Calculated properties

When Si2H6* dissociation to SiH3SiH2* + H* on the (100) face of Ni-terminated δ-Ni2Si, axes chosen so that b < a < c, carrying 13.4 Si per nm² (1.05 nm² cell) is calculated with RPBE//rev-vdW-DF2 (remark: the surface itself rearranges; it binds differently on the clean surface), the TS energy shift, covered minus clean surface, gas-referenced is 2.90 eV. We ran HSE06 hybrid DFT on the Mg_B-Si_B complex in cubic BN (charge +1, spin 1/2, about Cs symmetry, nucleus: B with 4 N at 1.53 to 1.56 Å, 1.53 Å from the atom with the most spin, mean of 2 alike) (remark: in a test radical the isotropic part was over 25% off the all-electron value) and found that its isotropic component of the boron-11 hyperfine interaction is -19.2 MHz and its A_dip(¹¹B) (A∥ = A_iso + 2A_dip) is 1.70 MHz. When atomic site-swapping disorder in Al3Ru2 (I4/mmm, #139) (long-range order parameter 0.00, where 1 is ordered and 0 random, begun with parallel moments) is calculated with r2SCAN on PBEsol geometries (remark: the lattice partly rebuilt itself on relaxing; a cell changed shape, which a film might not allow; this functional tends to overestimate metals' moments; relaxed without spin), the density of states at the Fermi level is 0.50 states/(eV atom) and the ΔE per atom with respect to the ideal crystal is 0.358 eV/atom. We ran r2SCAN meta-GGA on Pmc21 MgZnO2 doped with 2.6×10^21 cm^-3 In on Mg sites (12.5% substitution) (ordered alloy, periodic array of neutral dopants, at the undoped r2SCAN lattice) (remark: not checked against measurements) and found that its average linear lattice strain if the cell were allowed to relax is 0.957 %, its strain along the a axis on full cell relaxation is 0.872 %, its b-axis strain for a fully relaxed cell is 0.759 %, its c-axis strain εc for an unconstrained cell is 1.241 %, its solute lattice expansion coefficient (linear strain per solute number density) is 3.62 Å³ and its calculated Eg(strained) − Eg(unstrained) for the dopant-induced lattice strain alone is -0.095 eV. We ran rev-vdW-DF2 on the reaction Ir(EtCp)* + O* → Ir(cyclo[C(CH2CH2)CHCHCHCH])* + OH* on Ir(100) and found that its dTS(C-H), breaking bond is 1.40 angstrom, its H-O separation at the saddle point for the nascent bond is 1.32 angstrom, its rigid-slab imaginary frequency at the first-order saddle point, given as a positive number is 1574 cm-1, its total net Bader charge of the adsorbed species in the TS geometry is -0.41 e and its ZPE(TS) − ZPE(reactant state) is -0.15 eV. When diffusion of the Al self-interstitial along the Σ3 (112)[1-10] symmetric tilt grain boundary in CsCl-type RhAl is calculated with DFT (PBEsol) (remark: not checked against measurements; a path might leave an antisite behind), the migration barrier in the easiest direction minus the bulk's, plus the segregation energy is -2.32 eV. We ran PBEsol on HSE06 geometries on Ti_Ga in monoclinic Ga2O3 (charge 0, spin 1/2, on the Ga site with 6 O at a mean 2.00 Å, about Cs symmetry, nucleus: Ti with 6 O at 1.96 to 2.14 Å, part of the defect and with the most spin) and found that its atomic spin population (Voronoi partitioning) is 0.656 electrons. We ran DD-PBE0 on HSE06 geometries on Ni on Ti's site in anatase TiO2 (I41/amd) (charge -1, spin 1/2, about D2d symmetry, nucleus: Ti with 6 O at 1.93 to 2.03 Å, 2.99 Å from the atom with the most spin, mean of 4 alike) (remark: hardly checked against measurements for such a metal) and found that its ⁴⁷Ti isotropic hyperfine coupling constant is 0.40 MHz and its axial component of the ⁴⁷Ti hyperfine tensor, (A∥ − a_iso)/2 is -0.20 MHz. We ran r2SCAN meta-GGA on a metal with a share of the trapped electrons at interstitial H (charge -1; with two electrons trapped on metals) in In-Ga-Zn oxide (amorphous, 10:1:1 metal atomic ratio) (remark: such values missed their lab check, which had only other elements; a learned potential made the glass; most sites may ionize in a larger cell; some sites aren't minima in HSE06; most sites include a lasting rearrangement of the glass; most sites are probably less stable than at charge +1) and found that its ¹¹⁵In NMR quadrupolar coupling magnitude abs(C_Q), averaged over 43 In sites is 236 MHz, its minimum magnitude of the ¹¹⁵In quadrupolar coupling constant C_Q over 43 In sites is 87 MHz, its unsigned quadrupolar coupling C_Q of the ¹¹⁵In nucleus, greatest value among 43 sites where the species is In is 517 MHz, its ¹¹⁵In NQCC (C_Q) magnitude scatter (1σ, N = 43 In sites) is 93 MHz, its mean absolute nuclear quadrupole coupling constant C_Q of indium-115 across the 9 sites with 3 bonded oxygen neighbours is 265 MHz and its mean absolute nuclear quadrupole coupling constant C_Q of indium-115 across the 27 sites with 4 bonded oxygen neighbours is 238 MHz. We ran HISS on a Si dangling bond (backed by two Si and one Ge, a centre of the Pb family) with P in place of the Si near the interface of SiO2 layer on Si0.5Ge0.5(001) strained to match silicon in-plane (0.9 Å into the Si0.5Ge0.5 from interface 1) (remark: one site in one model; not checked against measurements) and found that its passivation reaction energy (negative if exothermic) exchanging atoms with black P and Si (Fermi level at mid-gap of Si0.5Ge0.5) is -1.60 eV. When the band of the torsion of OH bonded to Ga (one mode per cell) at the reacting site before the step O-H* + MoO2Cl2 → O-MoO2Cl* + HCl on amorphous InGaZnO4 with 6.9 OH/nm² (1.2 nm² cell) is calculated with DFT (PBEsol) (remark: not checked against measurements; one small patch, and a learned potential made the glass), the IIR per cell (E ⊥ surface) is 0.2 km/mol. When an O atom (bonded to 2 In, 1 Ga and 1 Zn at 1.99 to 2.24 Å) in In-Ga-Zn oxide (amorphous, 3:2:1 metal atomic ratio) (defect-free, quenched sample 4) is calculated with LAK on r2SCAN geometries (remark: such values missed their lab check; a learned potential made the glass), the nuclear quadrupole coupling constant C_Q of ¹⁷O is 2.19 MHz.